ωB97X-D3(BJ) gives the reactant adduct in the vapor-phase protolysis step Al(CH3)3 + CH3CH2OH → Al(CH3CH2O)(CH3)2 + CH4 (singlet state) an Al–C separation for the bond that undergoes scission in the reaction of 1.98 Å, a Mayer bond index of the Al-C bond that the reaction cleaves of 1.02, a H–O separation for the bond that undergoes scission in the reaction of 0.97 Å, a Mayer bond index of the H-O bond that the reaction cleaves of 0.94, an aluminum–oxygen distance for the bond that the reaction forms of 2.01 Å and an Al-O Mayer bond order (bond formed by the reaction) of 0.41.
ωB97X-D3(BJ) predicts that the TS of the protolysis Al(CH3)ClI(g) + HI(g) → AlClI2(g) + CH4(g) (along the singlet reaction coordinate) has a r(Al–C) for the bond being broken of 2.01 Å, a Mayer bond order of the breaking Al–C bond of 0.89, a r(H–I) for the bond being broken of 1.77 Å, a Mayer bond order of the breaking H–I bond of 0.63, a length of the forming Al–I bond of 2.73 Å and a Mayer bond order between the bond-forming Al and I atoms of 0.56.
ωB97X-D3(BJ) predicts that the reactant complex of the gas-phase ligand exchange NiCp(NO) + Al(CH3)3 → Ni(CH3)(NO) + Al(CH3)2Cp (singlet state) (remark: spin-contaminated) has an aluminum–carbon distance for the bond that the reaction forms of 3.19 Å and an Al-C Mayer bond order (bond formed by the reaction) of 0.10.
ωB97X-D3(BJ) predicts that the vapor-phase ligand metathesis of AlH2(CH3) with SiH4 giving AlH3 and SiH3CH3 has a distance between the Al and C atoms of the reacting bond in the first reactant of 1.95 Å, an Al–C Mayer bond order in the first reactant (reacting bond) of 1.07, a Hirshfeld partial charge on the Al atom of the first reactant of 0.52 e, a reacting Si-H bond distance in reactant 2 of 1.48 Å, a Mayer's bond order for the reacting silicon-hydrogen bond in the second-listed reactant of 0.96 and a Hirshfeld charge of the silicon atom in the second reactant of 0.29 e.
ωB97X-D3(BJ) gives the reaction of Al(CH3)2Cl with CH3CH2OH to form Al(CH3CH2O)(CH3)Cl and CH4 in the gas phase a distance between the Al and C atoms of the reacting bond in the first reactant of 1.94 Å, an Al–C Mayer bond order in the first reactant (reacting bond) of 1.10, a Hirshfeld partial charge on the Al atom of the first reactant of 0.58 e, a reacting H-O bond distance in reactant 2 of 0.96 Å and a Mayer's bond order for the reacting hydrogen-oxygen bond in the second-listed reactant of 0.98.
ωB97X-D3(BJ) gives an intermediate of the gas-phase ligand exchange MnCp2 + AlCl3 → MnCpCl + AlCpCl2 (sextet, with both the old and the new bonds) an aluminum–carbon distance for the bond that the reaction forms of 2.02 Å and an Al-C Mayer bond order (bond formed by the reaction) of 1.03.
ωB97X-D3(BJ) predicts that an intermediate of the gas-phase ligand exchange TaH3Cp2 + AlH3 → TaH4Cp + AlH2Cp (singlet, with both the old and the new bonds) has an aluminum–carbon distance for the bond that the reaction forms of 2.24 Å and an Al-C Mayer bond order (bond formed by the reaction) of 1.76.
ωB97X-D3(BJ) gives the transition state of the gas-phase ligand exchange Pt(MeCp)(CH3)3 + Al(C2H5)3 → Pt(C2H5)(MeCp)(CH3)2 + Al(C2H5)2(CH3) (step 2 of the 2-step path with 2S+1 = 1) an aluminum–carbon distance for the bond that the reaction forms of 1.99 Å and an Al-C Mayer bond order (bond formed by the reaction) of 0.92.
ωB97X-D3(BJ) predicts that the reactant complex of the gas-phase ligand exchange Pt(CH3)2(cod) + Al(N(CH3)2)3 → Pt(N(CH3)2)(CH3)(cod) + Al(N(CH3)2)2(CH3) (singlet; cod: 1,5-cyclooctadiene) has an aluminum–carbon distance for the bond that the reaction forms of 3.56 Å and an Al-C Mayer bond order (bond formed by the reaction) of 0.04.